Calculated properties

DFT (r2SCAN) gives ruthenium impurity diffusion along the Σ7 [-111](321) STGB of FCC iridium (remark: this method missed its lab check; not relaxed in its magnetic state) a segregation energy from its most stable site in bulk Ir (negative if bound) of -0.03 eV.